Compound  Space group  System  Theory  Remark  Result
tetragonal YMnAs2  P4/nmm  (100) face, 7.7 Å film  r2SCAN  doubtful: it includes the strain energy of another functional's geometry  surface energy 1.25 J/m²
hexagonal Ge3Sn3P5N3  P-6  -  PBE  -  volume 21.1 Å³ per atom
tetragonal ZrVF6  I4/mmm  Mo-for-vanadium substitution (Mo_V), 1 in 4  PBEsol  -  calculated widest gap near the Fermi level 0.402 eV; calculated gap between filled and empty levels 0.000 eV
ScIn2GaO6  R3  Pb substituting for Ga, 1 in 4  MACE-MPA-0 (machine-learned potential)  -  substitution energy 2.88 eV
CaMnBi2  P4/nmm  (100) surface, 6.8 Å film  PBEsol  not the ground state  surface energy 0.66 J/m²
hexagonal NbWS2Se2  P-6m2  neutral S monovacancy (VS), 24-atom cell  revPBE  doubtful: the average over energy may be far from the value at the Fermi level itself, and can even change the other way  density of states within about 0.4 eV of the Fermi level 0.477 states/eV per atom
orthorhombic Hf3CN2  Immm  (001) face, 14.5 Å film  r2SCAN  -  work function 2.80 eV
CSi3  P3m1  -  PBE  -  density of states within about 0.2 eV of the Fermi level 0.243 states/eV per atom; mean Fermi velocity 5.575 10⁵ m/s